DFT results

SiO2(101) surface (α-cristobalite) bearing 4.9 OH/nm² as single silanols, reaction O-SiH(NMe2)2* + N2O → O-Si(NMe2)2(OH)* + N2 (oxidant's insertion; following O-H* + SiH(NMe2)3 → O-SiH(NMe2)2* + HNMe2; the grafted Si is bonded to one O of the surface), 1.63 nm² surface cell by r2SCAN+rVV10 (remark: not checked against measurements) → energy barrier measured from the adsorbed state 2.07 eV, ΔETS with reactants at infinite separation as reference 1.73 eV, Ea,rev (from adsorbed products) 5.87 eV, effective energy barrier including the desorption step (largest climb from any state to any later state) 2.07 eV
the reaction Ti(cyclo[CCHCHCHCH])* → Ti* + cyclo[CCHCHCHCH]* on Si-terminated C54-TiSi2(111) precovered with 2.2 Ti(Cp) per nm², 1.82 nm² cell by r2SCAN+rVV10//rev-vdW-DF2 (remark: the same calculation in rev-vdW-DF2 missed its lab check on clean surfaces' barriers; only an estimate, as no saddle converged) → activation energy (Ea) relative to the adsorbed reactant state 1.95 eV
V_O defect in the interface region of a-Al2O3 on a-SiO2, at a depth of 4.1 Å in amorphous Al2O3 from interface 2, 3-fold coordinated by Al by HSE06 (remark: one site in one model; a metastable level; includes a wider rearrangement of the stack; the carrier is trapped on other atoms nearby; not converged with the cell's size; an unsure charge correction; a lower structure may be missing; this method missed its lab check; includes rebonding) → vertical charge transition level above the VBM of amorphous Al2O3 (charge +1 → +2) 2.12 eV, E_relax after vertical transition (+1 → +2) 2.26 eV, configuration coordinate displacement ΔQ for the +2/+1 transition 23.5 amu^½ Å
Si(100)-(2×1), with one H on each dimer atom, etch step (*Si)2(*SiH)SiI + HI(g) → (*Si)2SiI2 + *SiH2 (HI breaking the Si-Si dimer bond), 1.18 nm² cell by r2SCAN+rVV10 (remark: not checked against measurements) → E_rxn (product minus isolated reactants) -0.15 eV
cyclo[CH(SiCl3)CHCHCHCH] on the Si termination of IrSi(011) (axis setting b < a < c) by optB88-vdW//rev-vdW-DF2 (remark: the same calculation in rev-vdW-DF2 missed its lab check) → adsorption energy (negative values indicate binding) -1.73 eV, formation energy referenced to gas-phase HCl, SiH4, CH4 and H2 1.59 eV
NH3 adlayer on the Ni/Si-terminated NiSi(010) surface (b < a < c), surface cell area 1.16 nm² by harmonic free energies on optB88-vdW//rev-vdW-DF2 (remark: not checked against measurements; rough, and ignores reactions) → θeq(200 °C, 10 Pa NH3) 0.0 per nm², θeq(300 °C, 10 Pa NH3) 0.0 per nm², θeq(400 °C, 10 Pa NH3) 0.0 per nm²
substrate-free HfO2 film 3 cation layers thick, cut parallel to the (-111) plane of the monoclinic P21/c crystal, relaxed in-plane lattice parameters, as-cut surface areas, clean surfaces by one-shot HSE06 on r2SCAN+rVV10 orbitals and geometries (remark: this method missed its lab check; the k-mesh can miss a band edge) → ionization energy from the bulk VBM averaged over both surfaces 8.01 eV
gaseous RhCl(CO)2, name: dicarbonylchlororhodium by PBE0-D3(BJ)//ωB97X-D3(BJ) (remark: not checked against measurements) → ionization energy without geometry relaxation 9.49 eV, adiabatic ionisation potential (AIP) 9.31 eV, vertical first electron affinity 1.77 eV, adiabatic electron affinity EA_ad 2.25 eV, VDE (anion) 2.79 eV
amorphous In-Zn oxide (In:Zn = 1:2), O atom (bonded to 1 In and 3 Zn; 3.08 Å from the defect) at interstitial H (charge -1; as H on metal; nearest metals Zn at 1.6 Å, In at 2.0 Å, Zn at 2.3 Å, Zn at 2.8 Å and In at 3.3 Å) by HSE06 on r2SCAN geometries (remark: such values missed their lab check; a learned potential made the glass; usually not the lowest form at this charge) → nuclear quadrupole coupling constant C_Q of ¹⁷O -1.63 MHz
bare Ir(111) surface, surface Ir atom (bonded to 9 Ir, and to C of the adsorbate; 0.3 Å above the adsorbate-free surface's top heavy atom; one of 2 alike) beside reacted Mo(CO)6 (split into C4MoO4 (on Ir) and 2 × CO (on Ir)), surface concentration Γ = 0.98 nm⁻² by r2SCAN+rVV10 (remark: other products may be lower) → shortest Ir–Ir bond length 2.72 Å, longest Ir–Ir bond 2.90 Å, surface–adsorbate Ir–C bond length 1.83 Å
the reaction Ru(hfac)2(CO)2* → Ru(hfac)2(CO)* + CO* on Ru(0001), hfac: hexafluoroacetylacetonate by RPBE//rev-vdW-DF2 (remark: this method puts whole depositions too far uphill) → reaction energy with each species adsorbed separately -1.36 eV
melt-quenched amorphous InGaZnO4 (quench rate 270 K/ps), In atom (with a share of the trapped electrons; neighbours O at 2.08, 2.13 and 2.29 Å; nearest metal In at 3.08 Å; 1.74 Å from the defect) at an O vacancy (charge 0; the missing O was bonded to 2 In and 1 Ga; nearest metals In at 1.7 Å, In at 2.1 Å, Ga at 2.4 Å, Ga at 3.1 Å and Ga at 3.4 Å) by r2SCAN (remark: not checked against measurements; a learned potential made the glass; the structure isn't a minimum in HSE06; with the core hole its sign may differ) → initial-state In 1s binding energy relative to the average for indium in the defect-free film -0.03 eV, defect-induced initial-state shift in the In 1s binding energy of the same atom -0.08 eV
amorphous Si40C44H60 (SiC:H, [H] = 42 at.%), reaction Si-H + HF → Si-F + H2 of one molecule with one Si-H bond, at one 1.5 Å Si–H bond selected for a low product energy, attacked Si coordinated by 1 H and 3 C, leaving H by 1 Si by r2SCAN on r2SCAN+rVV10 geometries (remark: not checked against measurements; the glass is a bond-switching model) → pre-reaction complex (PRC) formation energy from the free gas molecule and the empty glass host -0.31 eV
reactant complex of the gas-phase ligand exchange Ni(tmeda)Cl2 + BH3 → NiH(tmeda)Cl + BH2Cl, triplet; tmeda: tetramethylethylenediamine by r2SCAN-D4//ωB97X-D3(BJ) (remark: not checked against measurements) → enthalpy relative to the separated reactants at 298 K -70.2 kJ/mol
AlH(EtCp) adsorbed on Al/Ni-terminated NiAl(110) by RPBE//rev-vdW-DF2 (remark: the same calculation in rev-vdW-DF2 missed its lab check; some starts fell apart, so it may be short-lived) → E_f [reference phases: Al(s), CH4(g), H2(g)] 7.55 eV
a-GaZnO (Ga:Zn = 5:1), Ga atom (bonded to 5 O; 2.44 Å from the defect) at interstitial H (charge -1; as H on metal; nearest metals Ga at 1.6 Å, Ga at 2.4 Å, Ga at 2.9 Å, Ga at 3.0 Å and Zn at 3.1 Å) by HSE06 on r2SCAN geometries (remark: such values missed their lab check; a learned potential made the glass; usually not the lowest form at this charge) → ⁷¹Ga C_Q 18.6 MHz
reaction CO* → C* + O* on Rh(111) precovered with 4.0 CHC per nm², surface cell area 1.01 nm² by rev-vdW-DF2 (remark: this method missed its lab check on clean surfaces' barriers; the surface itself rearranges; the layer rearranges into a lower form than its reference; the barrier may be too high, as the path starts above the reactants' lowest state; the layer rearranges into a higher form than its reference, and a lower one may exist) → activation barrier for the back reaction starting from separately adsorbed products 1.83 eV
gas-phase dissociation MoCp2(NH2)2 → MoCp2(NH2) + NH2 by B2GP-PLYP-D3(BJ)//ωB97X-D3(BJ) (remark: not checked against measurements) → bond strength (BDE, 0 K) 2.16 eV
interstitial H in amorphous In-Ga-Zn oxide (In:Ga:Zn = 3:2:1), mean over 4 sites with 1 In + 1 Zn around the site by HSE06 (remark: a learned potential made the glass; not checked against measurements; in r2SCAN it would probably ionise first at some sites; a larger cell would probably lower r2SCAN's barrier at some sites) → lowest single-hop barrier from metal-bound H to hydroxyl, charge state -1 0.87 eV
zinc blende gallium(III) arsenide, La_Ga defect, charge-neutral defect, La displaced from the lattice site after relaxation by HSE06 (partly with r2SCAN force constants) + T-matrix and Boltzmann transport (remark: the same calculation in r2SCAN missed its lab check; from a small supercell, whose images affect the defect strongly; rough, as an atom is too loosely held to be harmonic) → phononic thermal conductivity at room temperature with 1 × 10¹⁷ defects per cubic centimeter 46.0 W/m·K, phononic thermal conductivity at room temperature with 1 × 10¹⁸ defects per cubic centimeter 44.4 W/m·K, lattice thermal conductivity at room temperature for a defect concentration of 1 × 10¹⁹ cm⁻³ 36.1 W/m·K, phonon thermal conductivity at room temperature and a defect density of 1 × 10²⁰ cm⁻³ 17.2 W/m·K, phonon thermal conductivity at room temperature and a defect density of 1 × 10²¹ cm⁻³ 4.92 W/m·K
rutile cell of 8 TiO2 formula units with 2 Ti replaced with Al and 1 O atom removed, most stable configuration found, (001)-oriented film, -2% in-plane biaxial strain, Cm symmetry by r2SCAN+rVV10 (remark: not checked against measurements) → strain energy E_strain relative to the zero-stress cell 25.1 meV per formula unit, average in-plane normal stress (positive in tension) -6.9 GPa
antipolar orthorhombic (Pbca) ZrO2 with Ti on 9.38% of the cation sites, stress-free, one quasi-random Zr29Ti3O64 cell by LDA (remark: not checked against measurements) → energy referenced to the polar Pca21 structure -9.8 meV per formula unit
4H-silicon carbide (P63mc, #186), Cu_Si defect, 4H polytype, charge 0, spin 3/2, on the hexagonal site of Si, about C3v symmetry, nucleus: Si with 4 C at 1.86 to 1.90 Å, 3.1 Å from the atom with the most spin, mean of 3 alike by HSE06 → spin density integrated over the atom's Voronoi cell 0.012 electrons, PAW-sphere s spin population of the atom -0.001 electrons, d-projected spin magnetization within the atom's PAW sphere 0.007 electrons
wurtzite AlN (P63mc) by HSE06 (partly with r2SCAN force constants) → phonon f_max 27.7 THz, orientation-averaged slow shear wave velocity 6.08 km/s, directionally averaged fast transverse sound velocity 6.35 km/s, longitudinal speed of sound vL averaged over all directions 10.9 km/s
gas-phase dissociative attachment (e + Mo(N2) → N2 + Mo⁻) by ωB97M-V//ωB97X-D3(BJ) (remark: not checked against measurements) → thermochemical threshold Eth(0 K) -0.63 eV
AlZr (Cmcm, #63), Zr–vacancy pair on the Al sublattice by PBEsol (remark: the same calculation in r2SCAN missed its lab check on diffusion in compounds; a lower path may exist) → b-axis migration barrier 2.07 eV, activation energy Q for diffusion ∥ b, defect formation energy plus migration barrier, stoichiometric compound at 300 °C 5.01 eV
clean Si0.5Ge0.5(001)-2×1, band of the umbrella of SiH3 bonded to Si (one mode per cell) at the reacting site after the step SiH4(g) → SiH3* + H* (at the two atoms of one dimer (bare Si and bare Si)), 2.5 nm² cell by PBEsol (remark: the product may have lower forms) → harmonic normal-mode frequency 805 cm⁻¹
bond breaking in a free NiI molecule to give neutral Ni and I atoms by PBE0-D3(BJ)//ωB97X-D3(BJ) (remark: not checked against measurements; includes a large, rough spin-orbit shift) → bond strength (BDE, 0 K) 2.85 eV
amorphous In-Ga-Zn oxide (In:Ga:Zn = 2:3:1), O atom (bonded to 2 In, 1 Ga and 1 Zn; 3.10 Å from the defect) at interstitial H (charge -1; as a hydroxyl; nearest metals Zn at 2.5 Å, Ga at 2.5 Å, Ga at 2.6 Å, Ga at 2.8 Å and Ga at 3.2 Å) by r2SCAN (remark: not checked against measurements; a learned potential made the glass; metals trap two of the electrons, and in HSE06 such forms are almost never as stable as charge +1; without the cell's charged background, about 0.2 eV higher per unit of positive charge; with the core hole its sign may differ) → initial-state O 1s binding energy relative to the average for oxygen in the defect-free film -0.38 eV, defect-induced initial-state shift in the O 1s binding energy of the same atom -0.16 eV
F-terminated α-Al2O3(0001) (10.2 F/nm²), reaction Al(NMe2)2* + F* → Al vacancy + AlF(NMe2)2(g) at a top Al atom (originally bonded to 3 F and 3 O), surface: rebuilt, cell area: 1.37 nm² by ωB97M-V//r2SCAN+rVV10 (remark: not checked against measurements; the starting site has a lower form; the surface has many rebuilt forms, and lower ones may exist) → etch product desorption energy 6.13 eV
platinum replacing one host atom in the outermost plane of the palladium (111) surface by rev-vdW-DF2 → Pt height above the topmost atoms of the clean surface -0.05 Å, Pt displacement from the ideal lattice site 0.05 Å, closest platinum–palladium contact distance 2.74 Å, Pt Bader charge -0.20 e, max. host atom displacement 0.02 Å
β-silicon nitride, Fe_Si defect, q = -2, S = 4/2, without phonon–carrier scattering, n_def = 1×10²⁰ cm⁻³ by r2SCAN + T-matrix and Boltzmann transport (remark: this method missed its lab check on dopants that give free carriers; leaves out scattering by the defect's spin or reorientation; this method makes the pure crystal's conductivity far too high) → average phonon-defect scattering rate at 2 THz due to the mass difference only 0.14 ns⁻¹, average phonon-defect scattering rate at 3 THz due to the mass difference only 1.0 ns⁻¹, average phonon-defect scattering rate at 4 THz due to the mass difference only 2.9 ns⁻¹, average phonon-defect scattering rate at 6 THz due to the mass difference only 29 ns⁻¹, average phonon-defect scattering rate at 8 THz due to the mass difference only 46 ns⁻¹, average phonon-defect scattering rate at 12 THz due to the mass difference only 34 ns⁻¹